Simulation summary

When R32 Ga7Te10(01-12) on P-4m2 AlGaAs2(112) [zincblende (110)] is calculated with r2SCAN+rVV10, the work of separation (WoS) is 0.602 J/m², the shortest interatomic distance across the interface is 2.47 Å and the interface dipole is 0.260 eV.
When P63/mmc Hf(0001) on R-3m Ba3V2O8(01-15), fit 3 is calculated with r2SCAN+rVV10 with HSE06 band edges (remark: this method failed a lab check: a barrier's change between two metals on one substrate), the n-type barrier height is 0.627 eV and the p-type barrier height is 4.72 eV.